DFT results

BaBiO2Cl (I4mm); PBEsol (remark: without LO-TO splitting); highest zone-center phonon 422 cm⁻¹